Simulation summary

Ga2NiCoTh [P4/nmm, No. 129] by r2SCAN meta-GGA → bulk modulus 121 GPa
GeSi7 [P21] by r2SCAN+rVV10 → bulk modulus 93 GPa